Compound, Symmetry, Case, Method, Result
AlIn3P4, "P-43m, no. 215", "ε = +2% along [110], all other strain components zero", PET-OMat-S (machine-learned potential), E_strain 3.530 meV per atom; uniaxial stress (tension positive) 2.245 GPa
W3MoSi8, "Cmmm, no. 65", +0.5% (100) biaxial strain, DFT (PBE), E_strain 1.115 meV per atom; average in-plane stress (tensile positive) 2.700 GPa
MoSe2, -, "nanosheet, biaxial strain ε∥ = -3%", GFN1-xTB (tight binding), E_strain 18.05 meV per atom; average in-plane stress (tensile positive) -3.106 N/m
Cd2SSe, "P3m1, no. 156", +1% biaxial (0001) strain at constant perpendicular cell length, PET-OMat-S+D3(BJ) (machine-learned potential), E_strain 2.004 meV per atom; average in-plane stress (tensile positive) 1.167 GPa
zinc blende MnN, -, +1% (110) biaxial strain, DFT (r2SCAN), E_strain 1.572 meV per atom; average in-plane stress (tensile positive) 2.798 GPa
Nb3CN2, "Pmmn, no. 59", -1% (001) biaxial strain, PET-OMAD-S (machine-learned potential), E_strain 3.495 meV per atom; average in-plane stress (tensile positive) -5.230 GPa
ThCr2Si2-type BaFe2As2, -, -1% (001) biaxial strain, PET-MAD-S 1.6 (machine-learned potential), E_strain 1.641 meV per atom; average in-plane stress (tensile positive) -1.314 GPa
BaMnAu2, P4/mmm, -0.5% biaxial strain in the (110) plane, SevenNet-0 (machine-learned potential), E_strain 0.226 meV per atom; average in-plane stress (tensile positive) -0.299 GPa
Sn3Ge2SiN8, Pm, -1% biaxial strain in the (001) plane, PET-OMat-S (machine-learned potential), E_strain 2.096 meV per atom; average in-plane stress (tensile positive) -2.349 GPa
Li7NbO6, "R3, no. 146", +2% biaxial (0001) strain at constant perpendicular cell length, PET-OMat-S (machine-learned potential), E_strain 4.744 meV per atom; average in-plane stress (tensile positive) 3.803 GPa
Tl2SnCl6, "Fm-3m, no. 225", -3.6% (001) biaxial strain, DFT (LDA), E_strain 12.33 meV per atom; average in-plane stress (tensile positive) -2.577 GPa
maslovite (PtBiTe), -, +1% biaxial (001) strain at constant perpendicular cell length, SevenNet-0 (machine-learned potential), E_strain 2.723 meV per atom; average in-plane stress (tensile positive) 1.662 GPa
MnSiN2, Pna21, +1.2% biaxial strain in the (001) plane, SevenNet-0 (machine-learned potential), E_strain 3.163 meV per atom; average in-plane stress (tensile positive) 3.745 GPa
WMoO6, "Imma, no. 74", -0.5% (100) biaxial strain, DFT (LDA), E_strain 1.101 meV per atom; average in-plane stress (tensile positive) -2.663 GPa
NaNbO3, "R3m, no. 160", +1.5% (0001) biaxial strain, DFT (PBE), E_strain 4.356 meV per atom; average in-plane stress (tensile positive) 3.642 GPa
ferroelectric LiNbO3, R3c, +0.8% uniaxial strain along [0001], PET-OMat-S+D3(BJ) (machine-learned potential), E_strain 0.396 meV per atom; uniaxial stress (tension positive) 1.484 GPa